BaIr2B2 [I4/mmm], C substituting for B, 1 in 10 by vdW-DF → density of states within about 0.4 eV of the Fermi level 0.289 states/eV per atom
Al5Au7 [C2/m, no. 12] by r²SCAN+D3(BJ)-ATM → density of states within about 0.4 eV of the Fermi level 0.252 states/eV per atom
Ga2NiFe [P4/mmm, no. 123], Si atom occupying a Ga lattice site (Si_{Ga}), 1/16 substitution by r2SCAN → density of states within about 0.4 eV of the Fermi level 0.478 states/eV per atom
Nb3Te4 [P63/m, no. 176], Ag atom occupying a Nb lattice site (Ag_{Nb}), 1/12 substitution by PBEsol → density of states within about 0.4 eV of the Fermi level 0.454 states/eV per atom